Task: estimate the hybrid DFT (HSE06) result for Ag migration by the interstitial mechanism in HfO2 in Pca21 (path: the lowest for long-range travel along one line, charge 0) (remark: a rival form or path lies close; not checked against measurements).
Answer: activation volume for migration (positive when the barrier increases with pressure) 2.8 Å^3